Simulation summary

compound; system; functional; remark; ⁹¹Zr nuclear quadrupole coupling constant (NQCC) [MHz]; ∫(ρ↑ − ρ↓) dV over the atom's Voronoi cell [electrons]
monoclinic ZrO2; pair made of substitutional lanthanum on the zirconium site and substitutional yttrium on the zirconium site (LaZr–YZr), charge -1, spin 1/2, about C1 symmetry, nucleus: Zr with 7 O at 2.05 to 2.25 Å, 3.07 Å from the atom with the most spin; r2SCAN on HSE06 geometries; this charge is never the stable one; -17.9; -0.005